HSE06 ΔSCF on r²SCAN+rVV10 geometries run on hydroxylated monoclinic HfO₂(1̄11) surface (2.3 terminal OH/nm², 2.3 bridging OH/nm²), surface Hf atom (bonded to 7 O; 1.6 Å below the adsorbate-free surface's top heavy atom) beside intact adsorbed NMe3, adsorption density 0.76 nm⁻² (remark: its lab check passed, but had no case like this; less sure for a transition metal in a compound) finished: core-level Hf 4f7/2 binding-energy shift (relative to the substrate's own line) = 0.32 eV